Simulation summary

the reactant complex of the gas-phase reaction Hf(N(CH3)2)3Cp + Si(OH)(NH2)3 → Hf(OSi(NH2)3)(N(CH3)2)2Cp + HN(CH3)2 (singlet; second reactant: a molecular model of a silanol on nitride; surface modeled: silicon nitride) was studied in ωB97X-D3(BJ), where its Hf-N distance (bond that the reaction breaks) equals 2.11 Å, its Hf-N Mayer bond order (bond that the reaction breaks) equals 0.81, its H-O distance (bond that the reaction breaks) equals 0.99 Å, its H-O Mayer bond order (bond that the reaction breaks) equals 0.81, its Hf-O distance (bond that the reaction forms) equals 3.84 Å and its Hf-O Mayer bond order (bond that the reaction forms) equals 0.06.

H in an interstitial position complexed with N at the C position in 4H-SiC (4H polytype, charge +1, spin 1/2, on the quasi-cubic site of C, about Cs symmetry, nucleus: Si with 4 C at 1.88 to 1.89 Å, 3.99 Å from the atom with the most spin) was studied in DFT-HSE06 (remark: this charge is never the stable one; the isotropic part lacks core polarization), where its principal ²⁹Si hyperfine value (smallest in size) equals -20.9 MHz, its principal ²⁹Si hyperfine value (middle in size) equals -21.2 MHz and its principal ²⁹Si hyperfine value (largest in size) equals -29.0 MHz.